Crystal, Symmetry, System, Theory, me* [mₑ]
Mg2GeSiN4, Pc, +3.6% uniaxial strain along [100], GGA-PBE, 0.29
orthorhombic F3 Li1 Zn1, "Pnma, no. 62", -, LDA, 0.51
trigonal ordered Ga0.5Al0.5N, "P3m1, no. 156", "+2% equibiaxial strain in (0001), other strain components zero", GGA-PBE, 0.24
tetragonal Cu2 Mg1 O4, "I41/a, no. 88", 1.5 GPa, revPBE+D3(BJ), 2.31